DFT results

At the PBE0-D3(BJ)//ωB97X-D3(BJ) level, the gas-phase addition MoO2Cl2 + H2 → MoH(O)(OH)Cl2 (remark: not checked against measurements) shows a 298 K activation enthalpy for the singlet channel measured from the separated-reactant asymptote of 162.3 kJ/mol.
At the HSE06 on r2SCAN geometries level, a Zn atom (bonded to 4 O; 3.79 Å from the defect) at interstitial H (charge -1; as a hydroxyl; nearest metals Zn at 2.3 Å, Zn at 2.3 Å, In at 2.5 Å, Zn at 2.6 Å and Zn at 2.6 Å) in amorphous In-Zn mixed oxide with a molar In-to-Zn ratio of 1:5 (remark: such values missed their lab check; a learned potential made the glass; it may ionize in a larger cell; metals trap two of the electrons, and in HSE06 such forms are almost never as stable as charge +1; includes a lasting rearrangement of the glass) shows a ⁶⁷Zn NMR quadrupolar coupling parameter C_Q of 13.9 MHz.
According to PBE0-D3(BJ)//ωB97X-D3(BJ), gaseous Rh(PF3)2⁺ (singlet, cation of: bis(trifluorophosphine)rhodium) has an electronic energy difference (triplet minus singlet) of 0.48 eV.
At the transition-state theory on rev-vdW-DF2//r2SCAN+rVV10 level, the reaction MoF6 → MoF6* (between the inhibitors) at a full inhibitor layer of butanethiol (bound by BuSH → C4H9S* + ½ H2; 5.6 per nm²), less one molecule per cell, on clean TiN(100) surface (A = 1.78 nm², P = 10 Pa) (remark: not checked against measurements; from a constrained structure, not a true saddle; the inhibitors move aside, over an unknown barrier; the reference layer relaxed to a lower form; the top may be a constrained point on the way into the layer; with estimated vibrations) shows a base-10 logarithm of the reverse rate coefficient in s⁻¹ at 400 °C of 0.2 and a log10 of the reaction probability at 400 °C of -0.2.